Computed values

hexagonal tantalum disilicide
functional: vdW-DF3-opt2
DOS near E_F (about ±0.4 eV): 0.303 states/eV per atom

Cu2CrS4, neutral vacancy on the chromium sublattice in a sheet, 28-site supercell
functional: r²SCAN
E_vac − E_VBM: 5.72 eV

beta-CuCNS (space group R3m, no. 160)
functional: SCAN0
calculated widest gap in the density of states around E_F: 4.359 eV
calculated HOMO-LUMO gap: 4.359 eV
measured: optical gap = 3.6 eV (β, p-type, absorption edge at 345 nm, diffuse reflectance)

hexagonal Hf5CuSb3 (space group P6_3/mcm, no. 193), substitutional silicon impurity at the antimony site, 1-in-12 replacement
functional: r2SCAN+D3(BJ)-ATM+SOC
DOS near E_F (about ±0.4 eV): 0.519 states/eV per atom

monoclinic FeAsSe (010) (space group P2_1/c, no. 14), 11.6 Å thick layer
functional: HISS
calculated E_g (direct): 1.341 eV
measured: bulk FeAsSe (arsenopyrite type, P21/c): band gap = 0.6 eV (ceramic, thermal gap, from data at 600-900 K, resistivity versus temperature)

Zn3S2Te (space group Imm2), neutral S-on-Te antisite, 30-atom cell, from the pure elements
functional: PBEsol
formation enthalpy: -0.86 eV

monoclinic Mg3VO4 (space group P2/c, no. 13)
functional: PBEsol
maximum local spin moment: 2.012 Bohr magnetons

rhombohedral Rh4CuAl3 (space group R-3m, no. 166), neutral vacancy on the aluminum sublattice (8-fold site), 32-atom cell, μ_i = μ_i(pure element)
functional: PBEsol
remark: doubtful: two programs disagree under PBEsol
formation enthalpy: 4.03 eV

tetragonal La4Cu4O4SSe3 (space group P4mm, no. 99), neutral vacancy on the copper sublattice, 32-atom cell, μ_i = μ_i(pure element)
functional: r2SCAN+D3(BJ)-ATM
formation enthalpy: 0.23 eV

rhombohedral CuNi2GeO6 (space group R3, no. 146), neutral vacancy on the nickel sublattice (site 1 of 2), 40-site supercell
functional: r²SCAN
remark: doubtful
DOS near E_F (about ±0.4 eV): 0.297 states/eV per atom

Ti3NbPt12 (space group P4/mmm), neutral Pt-on-Ti antisite (site 1 of 2), 32-atom cell
functional: PBEsol
DOS near E_F (about ±0.4 eV): 0.625 states/eV per atom

Li2PdSb (space group F-43m), neutral Pd vacancy, 32-atom cell, from the pure elements
functional: r2SCAN+D3(BJ)
formation enthalpy: 1.54 eV

Sr4Hf3TiO12 (space group P-1)
functional: HSE06
calculated widest gap in the density of states around E_F: 4.409 eV
calculated HOMO-LUMO gap: 4.409 eV

orthorhombic Co3PtCu5 (space group Fmm2, no. 42)
functional: PBEsol
magnetization M: 0.58 μB/atom

tetragonal SrPd4In6 (space group I-42m, no. 121), substitutional silver impurity at the palladium site, 1-in-12 replacement
functional: mTASK
DOS near E_F (about ±0.4 eV): 0.367 states/eV per atom

CsMg4Bi3 (space group P4/mmm), Zn substituting for Mg, 1 in 16
functional: HSE06
substitution energy: 0.71 eV